Computed values

| formula | space group | theory | band gap pressure coefficient [meV/GPa] | theoretical volume deformation potential of the band gap aV [eV] | theoretical direct-gap volume deformation potential aV [eV] | logarithmic derivative of the magnetic moment with respect to volume | bulk modulus [GPa] |
|---|---|---|---|---|---|---|---|
| Ca6VO8 | I4/mmm, no. 139 | r2SCAN+U | -8.4 | 0.98 | 0.68 | 0.17 | 116 |